Crystal  Space group  Theory  Result
Ru7Pt  Fmm2, No. 42  LAK  density of states within about 0.2 eV of the Fermi level 0.812 states/eV per atom
AgGa  Pm-3m  r²SCAN  density of states within about 0.2 eV of the Fermi level 0.354 states/eV per atom; mean Fermi velocity 11.77 10⁵ m/s